Simulation summary

formula & case & functional & Bader charge of the Re atom in charge state +1 [e] & Bader charge of the Re atom in charge state 0 [e] \\
\hline
ZnTe & rhenium-for-zinc substitution & r2SCAN+rVV10 & 0.38 & 0.26 \\